triclinic SiBAsO6 (P1) was studied in r2SCAN+rVV10, where its rigidity modulus equals 56 GPa and its Young's modulus (Y) equals 133 GPa.
monoclinic VNb2Se8S (P2_1/m) was studied in r2SCAN+rVV10, where its maximum magnetic moment on an individual atom equals 1.03 μB, its magnetisation μ0M equals 0.00 T, its absolute value of the spin polarization at EF equals 0.00 % and its FM stabilisation energy against the most favourable competing order equals -13 meV per magnetic atom.
tetragonal VBaSi2O6 (I4/m) was studied in r2SCAN+U, where its bulk modulus equals 77 GPa.
Within r2SCAN, orthorhombic Zr3GaN5 (Cmcm) is found to have a cell volume per atom of 11.6 A^3/atom.